Calculated properties

Formula, Symmetry, System, Theory, Result
Ba3Mg3Pd3Zn2Cd, Cm, -, MACE-MPA-0 (machine-learned potential), E_form -0.43 eV per atom
Mg2VO4, C2/m, -, HSE06, net spin moment 0.14 μB per atom
Al2B2P3Sb, R3m, -, PBEsol, C13 48.87 GPa; C33 236.2 GPa; C44 48.61 GPa; VRH Poisson's ratio 0.247; estimated Vickers hardness (empirical correlation) 9.099 GPa; longitudinal sound velocity v_l (polycrystalline) 7.228 km/s
IrNi, R-3m, -, PBEsol+DMFT, long-time d-shell moment in the paramagnet (maximum over sites) 0.176 Bohr magnetons; highest instantaneous on-site magnetic moment of the d electrons 1.046 Bohr magnetons; mass enhancement factor 1.380
PtSr2P, "Amm2, orthorhombic", -, BEEF-vdW, average volume per atom 27.1 Å^3/atom
V2SrBaO7, "C2, monoclinic", -, r²SCAN, direction-averaged hole mass m_h (harmonic mean) 3.215 m_0; maximum phonon frequency at Γ (simulation cell) 912.9 cm-1
NiTaAs, "P-62m, hexagonal", -, r²SCAN, ρ_calc 12.37 g/cc; average nearest-neighbor distance ⟨d_NN⟩ 2.416 Å; lattice parameter a 6.122 Å; c-axis lattice parameter 3.904 Å; mean distance d_avg of the 15 nearest atoms from the Ta site 2.900 Å
HfW3Se4Te4, "Pmm2, orthorhombic", -, r2SCAN+rVV10, average volume per atom 24.2 Å^3/atom
SnZnS2, P3m1, -, r²SCAN, lowest optical phonon frequency at Γ (imaginary shown as negative) 52.70 cm-1
AlGa4Ir4B, "C2/m, monoclinic", -, r²SCAN, DOS within ~0.2 eV of E_F 0.272 states/eV per atom
ordered In0.5Ga0.5S, "P3m1, trigonal", -, PET-OMat-S+D3(BJ) (machine-learned potential), lowest optical phonon frequency at Γ (imaginary shown as negative) 21.95 cm-1
YPSe4, P-1, at 1.5 GPa, HSEsol, "theoretical direct gap E_g,dir 1.958 eV"